Simulation summary

BeCdGeO4 (I-4), substitutional Bi on the Ge site, substitution level 1/5 by SevenNet-0 (machine-learned potential) -> substitution energy 3.67 eV
CaBiO2I (Cmcm), substitutional F on the O site, substitution level 1/12 by PBEsol -> substitution energy 0.36 eV
FeSi-type ruthenium monosilicide, substitutional Re on the Ru site, substitution level 1/16 by r2SCAN+D3(BJ) -> substitution energy 0.94 eV
Ga2Al2As3Sb (P3m1), Si substituting for Al (site 2 of 2), 1 in 8 by PBEsol -> substitution energy 1.46 eV
ruthenium diboride (Pmmn), substitutional Mg on the Ru site, substitution level 1/8 by r2SCAN -> substitution energy 2.54 eV
Hf3Zr4N7 (R3), substitutional S on the N site (site 2 of 3), substitution level 1/14 by r2SCAN (remark: doubtful) -> substitution energy 2.44 eV
CsCl-type osmium monosilicide, substitutional Cu on the Os site, substitution level 1/16 by WC (remark: doubtful: it includes the strain energy of another functional's geometry) -> substitution energy 1.89 eV
kesterite-type Cu2ZnGeTe4, substitutional Sc on the Cu site (site 2 of 2), substitution level 1/8 by optB88-vdW (remark: doubtful: it includes the strain energy of another functional's geometry) -> substitution energy -1.70 eV
MoNi5 (F-43m), Re substituting for Mo, 1 in 4 by LDA (remark: doubtful: it includes the strain energy of another functional's geometry) -> substitution energy 0.81 eV
ordered AuIn0.5Al1.5 (P-4m2), substitutional Ge on the In site, substitution level 1/4 by r2SCAN -> substitution energy 0.54 eV
YAg8Al4 (C2/m), Pb substituting for Ag (12-fold site), 1 in 16 by optB88-vdW (remark: doubtful: it includes the strain energy of another functional's geometry) -> substitution energy 1.19 eV
MnCo2Al (Fm-3m), substitutional Au on the Co site, substitution level 1/16 by PET-OMat-S (machine-learned potential) -> substitution energy 0.69 eV
NiAg7 (Fm-3m), substitutional Cu on the Ag site (next to 12 Ag), substitution level 1/28 by vdW-DF-cx (remark: doubtful: it includes the strain energy of another functional's geometry) -> substitution energy 0.25 eV
In7P3As3Sb (Imm2), substitutional S on the P site (site 2 of 3), substitution level 1/6 by r2SCAN -> substitution energy 0.10 eV
CaBi2SnO6 (R3), substitutional Sb on the Sn site, substitution level 1/4 by MACE-MPA-0 (machine-learned potential) -> substitution energy 0.79 eV
2H-barium nickelate, substitutional Ca on the Ba site, substitution level 1/6 by HSE06 -> substitution energy 0.83 eV